Relaxed structures from a DFT study of CH2CCHCCH adsorbed on Al-terminated NiAl(100)

They can include metastable forms and reference structures, such as a clean host or a free molecule. Learned potentials proposed many of the starting structures, and made any amorphous part.

A slab (Al48C5H4Ni36), relaxed in rev-vdW-DF2 with the first 48 atoms held:
93
Lattice="10.3862 0 0 -3.9947 9.5872 0 0 0 25" pbc="T T F"
Al 1.997 0.4 6
Al 5.992 1.198 6
Al -0.399 1.997 6
Al 3.595 2.796 6
Al 7.59 3.595 6
Al 1.198 4.394 6
Al 5.193 5.193 6
Al -1.198 5.992 6
Al 2.796 6.791 6
Al 6.791 7.59 6
Al 0.399 8.389 6
Al 4.394 9.188 6
Ni 0 0 7.44
Ni 3.995 0.799 7.44
Ni 7.989 1.598 7.44
Ni 1.598 2.397 7.44
Ni 5.593 3.196 7.44
Ni -0.799 3.995 7.44
Ni 3.196 4.794 7.44
Ni 7.19 5.593 7.44
Ni 0.799 6.392 7.44
Ni 4.794 7.19 7.44
Ni -1.598 7.989 7.44
Ni 2.397 8.788 7.44
Al 1.997 0.4 8.881
Al 5.992 1.198 8.881
Al -0.399 1.997 8.881
Al 3.595 2.796 8.881
Al 7.59 3.595 8.881
Al 1.198 4.394 8.881
Al 5.193 5.193 8.881
Al -1.198 5.992 8.881
Al 2.796 6.791 8.881
Al 6.791 7.59 8.881
Al 0.399 8.389 8.881
Al 4.394 9.188 8.881
Ni 0 0 10.321
Ni 3.995 0.799 10.321
Ni 7.989 1.598 10.321
Ni 1.598 2.397 10.321
Ni 5.593 3.196 10.321
Ni -0.799 3.995 10.321
Ni 3.196 4.794 10.321
Ni 7.19 5.593 10.321
Ni 0.799 6.392 10.321
Ni 4.794 7.19 10.321
Ni -1.598 7.989 10.321
Ni 2.397 8.788 10.321
Al 5.193 5.159 11.73
Al 2.765 6.807 11.747
Al 6.814 7.617 11.733
Al 1.974 0.377 11.772
Al 6.006 1.205 11.803
Al -0.426 1.979 11.816
Al 3.608 2.815 11.767
Al 7.605 3.534 11.799
Al 1.18 4.389 11.774
Al -1.147 5.99 11.765
Al 0.398 8.399 11.782
Al 4.384 9.253 11.79
Ni 7.242 5.579 13.046
Ni 4.793 7.208 12.985
Ni 3.946 0.837 13.2
Ni 1.606 2.361 13.172
Ni 3.146 4.885 13.219
Ni 2.425 8.78 13.225
Ni 5.671 3.159 13.344
Ni -0.829 3.985 13.306
Ni 0.842 6.414 13.325
Ni -1.568 7.947 13.301
Ni 6.304 9.551 13.376
Ni 7.976 1.612 13.527
Al 5.142 5.2 14.45
Al 6.78 7.463 14.521
Al 1.976 0.376 14.601
Al 3.58 2.839 14.57
Al 1.233 4.337 14.594
Al 0.412 8.452 14.628
Al 5.921 1.146 14.676
Al -0.342 2.02 14.683
Al -1.131 6.009 14.668
Al 2.817 6.828 14.741
Al 7.53 3.808 14.8
Al 4.372 9.032 14.766
C 5.351 6.484 15.952
C 4.224 7.415 16.143
C 7.622 5.356 16.284
C 6.628 6.414 16.566
C -1.451 5.604 16.767
H -0.759 4.766 16.899
H 4.025 7.745 17.178
H -1.262 6.467 17.421
H 6.891 7.105 17.387

A slab (Al48C5H4Ni36), relaxed in rev-vdW-DF2 with the first 48 atoms held:
93
Lattice="10.3862 0 0 -3.9947 9.5872 0 0 0 25" pbc="T T F"
Al 1.997 0.4 6
Al 5.992 1.198 6
Al -0.399 1.997 6
Al 3.595 2.796 6
Al 7.59 3.595 6
Al 1.198 4.394 6
Al 5.193 5.193 6
Al -1.198 5.992 6
Al 2.796 6.791 6
Al 6.791 7.59 6
Al 0.399 8.389 6
Al 4.394 9.188 6
Ni 0 0 7.44
Ni 3.995 0.799 7.44
Ni 7.989 1.598 7.44
Ni 1.598 2.397 7.44
Ni 5.593 3.196 7.44
Ni -0.799 3.995 7.44
Ni 3.196 4.794 7.44
Ni 7.19 5.593 7.44
Ni 0.799 6.392 7.44
Ni 4.794 7.19 7.44
Ni -1.598 7.989 7.44
Ni 2.397 8.788 7.44
Al 1.997 0.4 8.881
Al 5.992 1.198 8.881
Al -0.399 1.997 8.881
Al 3.595 2.796 8.881
Al 7.59 3.595 8.881
Al 1.198 4.394 8.881
Al 5.193 5.193 8.881
Al -1.198 5.992 8.881
Al 2.796 6.791 8.881
Al 6.791 7.59 8.881
Al 0.399 8.389 8.881
Al 4.394 9.188 8.881
Ni 0 0 10.321
Ni 3.995 0.799 10.321
Ni 7.989 1.598 10.321
Ni 1.598 2.397 10.321
Ni 5.593 3.196 10.321
Ni -0.799 3.995 10.321
Ni 3.196 4.794 10.321
Ni 7.19 5.593 10.321
Ni 0.799 6.392 10.321
Ni 4.794 7.19 10.321
Ni -1.598 7.989 10.321
Ni 2.397 8.788 10.321
Al 7.564 3.587 11.721
Al -1.188 6.022 11.738
Al 1.992 0.396 11.788
Al 6.007 1.213 11.763
Al -0.382 1.95 11.766
Al 3.588 2.795 11.787
Al 1.249 4.391 11.769
Al 5.139 5.196 11.786
Al 2.803 6.778 11.798
Al 6.774 7.645 11.777
Al 0.394 8.362 11.764
Al 4.407 9.193 11.791
Ni -0.788 3.979 12.979
Ni 7.149 5.638 13.073
Ni 4.032 0.753 13.195
Ni 1.576 2.405 13.234
Ni 2.38 8.809 13.174
Ni 8.061 1.629 13.292
Ni 5.547 3.227 13.262
Ni 0.833 6.29 13.292
Ni 4.811 7.196 13.303
Ni -1.639 8.01 13.306
Ni 0 0.031 13.419
Ni 3.174 4.771 13.432
Al 7.598 3.661 14.458
Al -1.204 5.957 14.5
Al 2.05 0.438 14.648
Al 6.01 1.22 14.583
Al 3.597 2.718 14.649
Al 2.789 6.85 14.646
Al 0.412 8.344 14.582
Al 4.329 9.199 14.634
Al -0.401 2.121 14.733
Al 5.216 5.172 14.721
Al 6.82 7.536 14.695
Al 1.138 4.333 14.77
C -1.452 4.612 15.982
C -0.291 3.696 16.136
C 6.54 5.543 16.236
C 7.625 4.53 16.5
C 6.659 6.841 16.777
H 5.745 7.429 16.937
H -0.084 3.346 17.162
H 7.35 3.78 17.264
H -2.887 7.097 17.434

A slab (Al48C5H4Ni36), relaxed in rev-vdW-DF2 with the first 48 atoms held:
93
Lattice="10.3862 0 0 -3.9947 9.5872 0 0 0 25" pbc="T T F"
Al 1.997 0.4 6
Al 5.992 1.198 6
Al -0.399 1.997 6
Al 3.595 2.796 6
Al 7.59 3.595 6
Al 1.198 4.394 6
Al 5.193 5.193 6
Al -1.198 5.992 6
Al 2.796 6.791 6
Al 6.791 7.59 6
Al 0.399 8.389 6
Al 4.394 9.188 6
Ni 0 0 7.44
Ni 3.995 0.799 7.44
Ni 7.989 1.598 7.44
Ni 1.598 2.397 7.44
Ni 5.593 3.196 7.44
Ni -0.799 3.995 7.44
Ni 3.196 4.794 7.44
Ni 7.19 5.593 7.44
Ni 0.799 6.392 7.44
Ni 4.794 7.19 7.44
Ni -1.598 7.989 7.44
Ni 2.397 8.788 7.44
Al 1.997 0.4 8.881
Al 5.992 1.198 8.881
Al -0.399 1.997 8.881
Al 3.595 2.796 8.881
Al 7.59 3.595 8.881
Al 1.198 4.394 8.881
Al 5.193 5.193 8.881
Al -1.198 5.992 8.881
Al 2.796 6.791 8.881
Al 6.791 7.59 8.881
Al 0.399 8.389 8.881
Al 4.394 9.188 8.881
Ni 0 0 10.321
Ni 3.995 0.799 10.321
Ni 7.989 1.598 10.321
Ni 1.598 2.397 10.321
Ni 5.593 3.196 10.321
Ni -0.799 3.995 10.321
Ni 3.196 4.794 10.321
Ni 7.19 5.593 10.321
Ni 0.799 6.392 10.321
Ni 4.794 7.19 10.321
Ni -1.598 7.989 10.321
Ni 2.397 8.788 10.321
Al 3.58 2.781 11.741
Al 7.644 3.588 11.734
Al 5.181 5.213 11.747
Al 1.989 0.435 11.765
Al 6.013 1.132 11.789
Al -0.402 1.997 11.794
Al 1.191 4.397 11.757
Al -1.191 6.006 11.757
Al 2.795 6.838 11.809
Al 6.751 7.591 11.762
Al 0.419 8.38 11.793
Al 4.374 9.16 11.819
Ni 5.64 3.181 12.994
Ni 3.156 4.793 13.13
Ni -1.671 8.031 13.147
Ni 0.005 0.007 13.22
Ni 4.021 0.775 13.212
Ni -0.744 4.039 13.238
Ni 7.18 5.595 13.232
Ni 7.957 1.528 13.319
Ni 0.86 6.384 13.268
Ni 1.597 2.486 13.395
Ni 4.745 7.099 13.365
Ni 2.373 8.806 13.558
Al 3.662 2.8 14.521
Al 7.644 3.604 14.503
Al -1.23 6.062 14.538
Al 2.01 0.408 14.6
Al -0.424 1.987 14.624
Al 5.238 5.052 14.585
Al 6.781 7.59 14.602
Al 0.297 8.368 14.639
Al 4.455 9.154 14.679
Al 5.937 1.389 14.765
Al 1.125 4.437 14.767
Al 2.839 6.679 14.813
C 5.006 2.516 16.223
C 4.641 3.899 16.154
C 2.631 5.388 16.441
C 1.244 5.149 16.775
H 0.556 6.004 16.797
C 3.539 4.416 16.908
H 4.56 1.965 17.075
H 1.026 4.391 17.544
H 3.186 3.794 17.752

A slab (Al48C5H4Ni36), relaxed in rev-vdW-DF2 with the first 48 atoms held:
93
Lattice="10.3862 0 0 -3.9947 9.5872 0 0 0 25" pbc="T T F"
Al 1.997 0.4 6
Al 5.992 1.198 6
Al -0.399 1.997 6
Al 3.595 2.796 6
Al 7.59 3.595 6
Al 1.198 4.394 6
Al 5.193 5.193 6
Al -1.198 5.992 6
Al 2.796 6.791 6
Al 6.791 7.59 6
Al 0.399 8.389 6
Al 4.394 9.188 6
Ni 0 0 7.44
Ni 3.995 0.799 7.44
Ni 7.989 1.598 7.44
Ni 1.598 2.397 7.44
Ni 5.593 3.196 7.44
Ni -0.799 3.995 7.44
Ni 3.196 4.794 7.44
Ni 7.19 5.593 7.44
Ni 0.799 6.392 7.44
Ni 4.794 7.19 7.44
Ni -1.598 7.989 7.44
Ni 2.397 8.788 7.44
Al 1.997 0.4 8.881
Al 5.992 1.198 8.881
Al -0.399 1.997 8.881
Al 3.595 2.796 8.881
Al 7.59 3.595 8.881
Al 1.198 4.394 8.881
Al 5.193 5.193 8.881
Al -1.198 5.992 8.881
Al 2.796 6.791 8.881
Al 6.791 7.59 8.881
Al 0.399 8.389 8.881
Al 4.394 9.188 8.881
Ni 0 0 10.321
Ni 3.995 0.799 10.321
Ni 7.989 1.598 10.321
Ni 1.598 2.397 10.321
Ni 5.593 3.196 10.321
Ni -0.799 3.995 10.321
Ni 3.196 4.794 10.321
Ni 7.19 5.593 10.321
Ni 0.799 6.392 10.321
Ni 4.794 7.19 10.321
Ni -1.598 7.989 10.321
Ni 2.397 8.788 10.321
Al 1.173 4.4 11.742
Al 5.188 5.185 11.692
Al 6.794 7.616 11.745
Al 2.017 0.374 11.798
Al 5.995 1.175 11.813
Al -0.382 1.977 11.782
Al 3.627 2.777 11.762
Al 7.579 3.55 11.752
Al -1.13 6.017 11.79
Al 2.738 6.818 11.78
Al 0.386 8.397 11.841
Al 4.364 9.233 11.774
Ni 7.228 5.578 12.985
Ni 3.163 4.793 13.058
Ni 4.753 7.227 13.091
Ni 1.697 2.384 13.228
Ni -0.868 3.994 13.171
Ni 8.02 1.629 13.314
Ni 5.613 3.2 13.319
Ni -1.693 7.897 13.338
Ni 6.379 9.548 13.283
Ni 4.008 0.892 13.357
Ni 2.358 8.738 13.38
Ni 0.896 6.439 13.535
Al 5.236 5.245 14.389
Al 1.143 4.327 14.504
Al 1.978 0.375 14.621
Al -0.336 2.01 14.605
Al 4.387 9.177 14.617
Al 6.03 1.229 14.662
Al 7.621 3.684 14.744
Al 6.672 7.513 14.678
Al 0.314 8.456 14.681
Al 3.58 2.947 14.77
Al -1.211 5.945 14.752
Al 3.015 6.669 14.812
C 6.525 5.978 15.984
C 7.848 5.26 16.111
C 3.977 5.408 16.163
C 3.235 4.13 16.499
C 5.361 5.349 16.553
H 2.158 4.286 16.715
H 8.131 4.973 17.138
H 5.61 4.469 17.177
H 3.642 3.616 17.388

A slab (Al48C5H4Ni36), relaxed in rev-vdW-DF2 with the first 48 atoms held:
93
Lattice="10.3862 0 0 -3.9947 9.5872 0 0 0 25" pbc="T T F"
Al 1.997 0.4 6
Al 5.992 1.198 6
Al -0.399 1.997 6
Al 3.595 2.796 6
Al 7.59 3.595 6
Al 1.198 4.394 6
Al 5.193 5.193 6
Al -1.198 5.992 6
Al 2.796 6.791 6
Al 6.791 7.59 6
Al 0.399 8.389 6
Al 4.394 9.188 6
Ni 0 0 7.44
Ni 3.995 0.799 7.44
Ni 7.989 1.598 7.44
Ni 1.598 2.397 7.44
Ni 5.593 3.196 7.44
Ni -0.799 3.995 7.44
Ni 3.196 4.794 7.44
Ni 7.19 5.593 7.44
Ni 0.799 6.392 7.44
Ni 4.794 7.19 7.44
Ni -1.598 7.989 7.44
Ni 2.397 8.788 7.44
Al 1.997 0.4 8.881
Al 5.992 1.198 8.881
Al -0.399 1.997 8.881
Al 3.595 2.796 8.881
Al 7.59 3.595 8.881
Al 1.198 4.394 8.881
Al 5.193 5.193 8.881
Al -1.198 5.992 8.881
Al 2.796 6.791 8.881
Al 6.791 7.59 8.881
Al 0.399 8.389 8.881
Al 4.394 9.188 8.881
Ni 0 0 10.321
Ni 3.995 0.799 10.321
Ni 7.989 1.598 10.321
Ni 1.598 2.397 10.321
Ni 5.593 3.196 10.321
Ni -0.799 3.995 10.321
Ni 3.196 4.794 10.321
Ni 7.19 5.593 10.321
Ni 0.799 6.392 10.321
Ni 4.794 7.19 10.321
Ni -1.598 7.989 10.321
Ni 2.397 8.788 10.321
Al 6.799 7.588 11.746
Al 2.003 0.394 11.771
Al 5.973 1.219 11.789
Al -0.418 1.988 11.757
Al 3.602 2.793 11.783
Al 7.587 3.593 11.776
Al 1.227 4.396 11.755
Al 5.209 5.177 11.778
Al -1.203 5.99 11.765
Al 2.79 6.8 11.758
Al 0.395 8.397 11.757
Al 4.388 9.193 11.766
Ni 7.937 1.559 13.239
Ni 1.558 2.351 13.193
Ni -0.741 4.021 13.168
Ni 3.259 4.848 13.222
Ni 4.809 7.198 13.153
Ni -1.593 7.977 13.174
Ni 2.381 8.808 13.2
Ni 4.027 0.83 13.337
Ni 7.141 5.585 13.294
Ni 0.812 6.385 13.287
Ni 6.354 9.567 13.297
Ni 5.602 3.195 13.361
Al 1.991 0.379 14.602
Al -0.431 2.027 14.571
Al 3.521 2.837 14.597
Al 7.68 3.586 14.57
Al 1.234 4.36 14.573
Al -1.206 5.984 14.602
Al 2.799 6.803 14.627
Al 6.817 7.584 14.57
Al 0.368 8.376 14.568
Al 4.388 9.192 14.697
Al 5.979 1.22 14.824
Al 5.206 5.149 14.808
C 3.779 6.845 16.387
C 3.428 9.247 16.459
C 4.823 6 16.57
C 6.632 0.886 16.74
H 7.251 1.768 16.984
C 3.258 8.035 17.075
H 5.859 0.762 17.518
H 5.425 6.018 17.494
H 2.608 7.915 17.958
